SiGeCl4 in Pmn21 (+3% biaxial strain in the (100) plane, other dimensions held) was studied in rVV10, where its lowest optical phonon at the zone centre (negative if imaginary) equals 11.02 cm⁻¹.
Within GGA-PBEsol, ZnHgSe2 in Cm (+2% uniaxial strain along [001], other dimensions held) is found to have a lowest optical phonon at the zone centre (negative if imaginary) of 21.00 cm⁻¹.
Within GFN1-xTB (tight binding), tetragonal ordered BeSe0.5Te0.5 in I-42d is found to have a lowest optical phonon at the zone centre (negative if imaginary) of 136.6 cm⁻¹.
Within PET-MAD-S 1.6 (machine-learned potential), antiperovskite Sc3InN (-2% uniaxial strain along [111]) is found to have a lowest optical phonon at the zone centre (negative if imaginary) of 149.4 cm⁻¹.
L12 NbRu3 in Pm-3m (-2.4% biaxial strain in the (111) plane) was studied in DFT-LDA, where its lowest optical phonon at the zone centre (negative if imaginary) equals 146.6 cm⁻¹.
Within GGA-PBEsol, Ga4N2PAs in P-42m is found to have a lowest optical phonon at the zone centre (negative if imaginary) of 106.6 cm⁻¹, a mean lattice thermal conductivity at 300 K of 23.88 W/(m K), a lattice thermal conductivity across the c axis at 300 K of 23.85 W/(m K), a lattice thermal conductivity along the c axis at 300 K of 23.95 W/(m K) and a mean lattice thermal conductivity at 300 K with a single isotope of each element of 24.30 W/(m K).
AgHgBiF6 in P3 was studied in r²SCAN, where its lowest optical phonon at the zone centre (negative if imaginary) equals 19.76 cm⁻¹, its mean electronic relative permittivity equals 3.581 and its long-wavelength refractive index (mean over directions) equals 1.892.
monoclinic InGaAlN3 in Cm was studied in r²SCAN, where its lowest optical phonon at the zone centre (negative if imaginary) equals 139.8 cm⁻¹, its mean lattice thermal conductivity at 300 K equals 72.79 W/(m K) and its mean lattice thermal conductivity at 300 K with a single isotope of each element equals 74.60 W/(m K).